First-principles data

compound  system  functional  remark  out-of-plane IR intensity per cell [km/mol]
(101)-oriented alpha-cristobalite SiO2 with 4.9 Q3 Si-OH surface sites per nm²  band of the symmetric C-H stretch of CH3 bonded to Ga (2 modes per cell) at the reacting site after the step Hf-O-H* + GaMe3 → Hf-O-GaMe2* + CH4 (earlier: HfCl4 binds at O-H and loses Cl as HCl, then H2O replaces the grafted group's Cl with OH, releasing HCl (three times)), A_cell = 1.6 nm²  PBEsol  not checked against measurements; the product may have lower forms  4.0
amorphous InGaZnO4 with 6.9 OH per nm²  band of the Ga-O stretch of O bonded to Ga and Mo (mixed with the Mo-O stretch of O bonded to Ga and Mo; one mode per cell) at the reacting site after the step O-MoO2Cl* + H2O → O-MoO2(OH)* + HCl (earlier: MoO2Cl2 binds at O-H and loses Cl as HCl), 1.2 nm² cell  r2SCAN+rVV10  not checked against measurements; one small patch, and a learned potential made the glass; the product may have lower forms  13
clean Si(100)-p(2×2) with buckled dimers  band of the Hf-Cl stretch of Cl bonded to Hf (mixed with the motion of the slab's own bonds; the lower in wavenumber of 2 such; 2 modes per cell) at the reacting site after the step HfCl4 → HfCl3* + Cl*, A_cell = 1.2 nm²  r2SCAN+rVV10  not checked against measurements; the product may have lower forms; less sure, as it couples to atoms that were held  3.1
bare rhodium (111) substrate  band of the rock of CH3 bonded to In (the 3rd highest in wavenumber of 3 such; 2 modes per cell) at the reacting site after the step InMe3 → InMe2* + Me*, A_cell = 1.0 nm²  r2SCAN+rVV10  not checked against measurements; the product may have lower forms  0.6
clean Si0.25Ge0.75(001) (2 × 1)  band of the bend of SiH bonded to two Ge and Si (2 modes per cell) at the reacting site after the step SiH3CH3(g) → SiH2CH3* + H* (at the two atoms of one dimer (bare Si and bare Si)), A_cell = 2.5 nm²  PBEsol  not checked against measurements; the product may have lower forms  0.1
hydroxylated α-Al2O3(0001), with 15.3 bridging OH per nm²  band of the O-H stretch of weakly hydrogen-bonded OH bonded to two Al (the 2nd highest in wavenumber of 3 such; 2 modes per cell) at the reacting site after the step Ru(dmbd)(CO)3 → Ru(dmbd)(CO)2* + CO (dmbd = 2,3-dimethylbutadiene), 1.4 nm² cell  r2SCAN+rVV10  not checked against measurements; the product may have lower forms  38
(SH + H)/Ge(100)-(2×1) with one pair on every dimer and all pairs oriented alike along the row  band of the S-H stretch of SH bonded to Ge (mixed with the S-H stretch of weakly hydrogen-bonded SH bonded to Ge; 2 modes per cell) at the reacting site before the step S-H* + Hf(NMe2)4 → S-Hf(NMe2)3* + HNMe2, A_cell = 1.3 nm²  PBEsol  not checked against measurements  0.0
β-Si3N4(0001) surface terminated with 6.0 NH2 and 6.0 NH per nm²  band of the N-H stretch of weakly hydrogen-bonded NH2 bonded to Si (one mode per cell) at the reacting site after the step N-H* + HfI4 → N-HfI3* + HI, A_cell = 1.5 nm²  rev-vdW-DF2  not checked against measurements; the product may have lower forms  28
uncovered GaAs(110)  band of the rock of CH3 bonded to Si (mixed with the antisymmetric Si-C stretch of CH3 bonded to Si; the 3rd highest in wavenumber of 3 such; 3 modes per cell) at the reacting site after the step SiMe3(NMe2) → SiMe3* + NMe2*, A_cell = 1.4 nm²  rev-vdW-DF2  not checked against measurements; the product may have lower forms  0.5
bare molybdenum (110) substrate  band of the antisymmetric deformation of CH3 bonded to Mo and Si (mixed with the umbrella of CH3 bonded to N; the higher in wavenumber of 2 such; 2 modes per cell) at the reacting site after the step SiMe3(NMe2) → SiMe3* + NMe2*, A_cell = 1.1 nm²  rev-vdW-DF2  not checked against measurements; the product may have lower forms  0.1
hydroxylated (-111) surface of monoclinic HfO2 with 2.3 terminal OH/nm² and 2.3 bridging OH/nm²  band of the O-H stretch of OH bonded to Hf (one mode per cell) at the reacting site before the step O-H* + Ru(EtCp)(dmpd) → O-Ru(EtCp)* + Hdmpd (dmpd = 2,4-dimethylpentadienyl), A_cell = 1.3 nm²  r2SCAN+rVV10  not checked against measurements  13
bare iridium (111) substrate  band of the Si-H stretch of SiH bonded to Cl and two Ir (one mode per cell) at the reacting site before the step SiH2Cl* → SiH2* + Cl* (earlier: SiH2Cl2 dissociates at its bond to Cl), A_cell = 1.0 nm²  rev-vdW-DF2  not checked against measurements; one H had left the Si atom beforehand, which the equation doesn't show  16